a free-standing (111) film of 5 cation layers cut from polar orthorhombic (Pca21) Hf0.5Zr0.5O2 (polar axis c, Hf and Zr in alternate planes, with 4 HF taken up on each face per 45 Å² cell) was studied in r²SCAN+rVV10 (remark: not checked against measurements; includes the effect of the field from its faces' net charge), where its slab energy in excess of the bulk crystal and free HF at 0 K, divided by the total area of both surfaces equals -0.795 J/m², its total energy referenced to the bulk monoclinic (P21/c) crystal and isolated HF molecules at T = 0 K equals -186.5 meV per cation and its total-energy change on adsorption per HF added to the pristine slab (negative if stabilizing) equals -1.740 eV.

Within HSE06 on r²SCAN+rVV10 geometries, a free-standing (001) film of 6 cation layers cut from polar orthorhombic (Pca21) HfO2 (polar axis c, 1×2 cell, with 1 × (OH⁻ added on the positive face and H⁺ added on the negative face) per 52 Å² cell) (remark: not checked against measurements; includes the effect of the field from its faces' net charge) is found to have a slab energy in excess of the bulk crystal and free H2O at 0 K, divided by the total area of both surfaces of 1.486 J/m² and a total energy referenced to the bulk monoclinic (P21/c) crystal and isolated H2O molecules at T = 0 K of 477.4 meV per cation.